Calculated properties

| formula | space group | case | theory | remark | work function [eV] | experiment |
|---|---|---|---|---|---|---|
| FeB | Cmcm | (100) surface, 7.1 Å film | HSE06 | doubtful | 4.4 | FeB (Pnma): work function = 3.6 eV |